Formula & Symmetry & Method & Result \\
\hline
Rb$_{2}$MgSnTe$_{4}$ (rubidium magnesium tin telluride) & I$\bar{4}$2m & HSE06 & calculated minimum direct band gap 1.96 eV; calculated band gap with SOC 1.52 eV; calculated direct band gap with SOC 1.94 eV \\
Cu$_{4}$CrTe$_{4}$ (copper chromium telluride) & I$\bar{4}$2m & r2SCAN & d$_{NN}$(Cu–Te) 2.54 angstrom; d$_{NN}$(Cr–Te) 2.67 angstrom \\